Calculated properties

According to SevenNet-0+D3(BJ) (machine-learned potential), MgIn$_2$GeO$_6$ (R3) has a lowest optical-branch frequency at the BZ center (negative for an imaginary mode) of 134.9 1/cm. At the PBEsol level, Cd$_6$Se$_2$Te$_3$S (C2) shows a lowest optical-branch frequency at the BZ center (negative for an imaginary mode) of -35.83 1/cm. According to PBEsol, NbRu$_2$Al (Fm$\bar{3}$m) (+1.6% uniaxial deformation along [001]) has a lowest optical-branch frequency at the BZ center (negative for an imaginary mode) of 196.3 1/cm. According to PET-MAD-S 1.6 (machine-learned potential), SrTiV$_2$O$_8$ (P$\bar{3}$m1) has a lowest optical-branch frequency at the BZ center (negative for an imaginary mode) of -31.10 1/cm.